| crystal | case | functional | remark | Bader net atomic charge of the reacting O at the saddle point [e] | Bader net atomic charge of the reacting H at the saddle point [e] | Bader net atomic charge of the reacting Mo at the saddle point [e] | Bader net atomic charge of the reacting Cl at the saddle point [e] |
|---|---|---|---|---|---|---|---|
| amorphous SiO2 with 4.1 OH per nm² | reaction O-H* + MoO2Cl2 → O-MoO2Cl* + HCl at a full inhibitor layer of hexamethyldisilazane (bound by SiMe3(NHSiMe3) + H* → SiC3H9* + SiC3H11N; 2.8 per nm²), 1.45 nm² cell | r²SCAN+rVV10 | one patch of a glass that a learned potential made; the slab has a lower form | -1.40 | 0.52 | 2.54 | -0.58 |